First-principles data

rev-vdW-DF2 gives SeO2Cl2 in Fdd2 (at 4 GPa) an electron effective mass of 0.55 m_e. r²SCAN predicts that Sn$_{2}$Pb$_{2}$GeSTe$_{4}$ in #44 (-0.5% biaxial strain in the (001) plane) (remark: doubtful) has an electron effective mass of 0.17 m_e. LAK predicts that intermetallic Be$_{8}$CoIrAl$_{2}$ in #115 (-0.5% uniaxial strain along [100]) has an electron effective mass of 0.39 m_e. PBEsol predicts that the indium gallium aluminum phosphide In$_{2}$Ga$_{3}$Al$_{2}$P$_{7}$ in #160 (remark: doubtful) has an electron effective mass of 0.13 m_e. GLLB-SC gives CaAsP$_{2}$ in #2 (remark: doubtful) an electron effective mass of 0.31 m_e. PBEsol predicts that SrAg$_{2}$SeTe in #156 (remark: doubtful: the gap is so narrow that the bands may be inverted) has an electron effective mass of 0.07 m_e. rVV10 gives InSbS$_{2}$ in #160 (-0.75% biaxial strain in the (0001) plane) an electron effective mass of 0.28 m_e. r²SCAN predicts that the magnesium cadmium tin oxide MgCdSn$_{4}$O$_{6}$ in #6 (remark: doubtful: the gap is so narrow that the bands may be inverted) has an electron effective mass of 0.71 m_e.